reaction Ir(MeCp)(chd)* → Ir(cyclo[C(CH2)CHCHCHCH])(chd)* + H* on Ir(111) precovered with 5.6 CO per nm², 1.61 nm² cell, chd: 1,3-cyclohexadiene / harmonic transition-state theory on r2SCAN+rVV10//rev-vdW-DF2 (remark: the same calculation in rev-vdW-DF2 missed its lab check on clean surfaces' barriers; any barrier to entering the layer is left out; may be too fast, as any rise to the separated fragments isn't counted) / log10 of the reaction probability per collision from the gas (300 °C, if the layer doesn't block it) 0.0
fluorinated anatase TiO₂(001) with 4.7 terminal F per nm², after adsorption of 1.6 HF per nm², 1.28 nm² cell / r2SCAN+rVV10 (remark: a rebuilt layer, which a real surface needn't reach) / highest occupied level of the slab's upper half (relative to vacuum) -8.29 eV / lowest unoccupied level of the slab's upper half (relative to vacuum) -5.50 eV
NiAl (space group Pm3̄m), atomic O adsorbate on the (110)-oriented surface, unreconstructed, with the step along [1-11], on the vicinal (5 4 -1) surface with terraces 10.5 Å wide, one O per 9.9 Å of step, with O in the terrace's middle, bonded to 2 Al of the terrace and 1 Ni of the terrace / r2SCAN+rVV10 on rescaled PBEsol geometries (remark: not checked against measurements) / energy relative to its best terrace site 0.03 eV
ordered In₀.₅Al₀.₅P (space group P4̄m2), substitutional As impurity at the P site (As_P) / DD-RSH-CAM / only stable charge 0.00 e